## Ge1 O6 Te2 (P2_1/c, #14)
PBE+D3(BJ) results
computed band gap: 3.98 eV

## Ge1 S4 Sn1 (P3m1, #156)
GW (G0W0@PBE) results
computed band gap: 1.42 eV

## SbVS4 (P63/mmc), spins ferromagnetic
DFT-LDA results
computed band gap: 0.00 eV

## Be2 H6 Mg1 (C222, #21)
HSE06@PBE results
computed band gap: 6.05 eV

## Ga2 S2 Se1 (Imm2, #44), +2.4% biaxial strain in the (100) plane, other dimensions held
GW (G0W0@PBE) results
computed band gap: 1.55 eV

## K2NaCl3 (P-3m1)
DFT (PBEsol) results
computed band gap: 4.81 eV

## Ge9 Si7 (P3m1, #156), +1.5% biaxial strain in the (10-10) plane, other dimensions held
GFN1-xTB (tight binding) results
remark: doubtful: the gap is so narrow that the bands may be crossed or inverted
computed band gap: 0.13 eV

## orthorhombic NiGe (Pnma), -1.5% uniaxial strain along [100]
DFT (PBEsol) results
computed band gap: 0.00 eV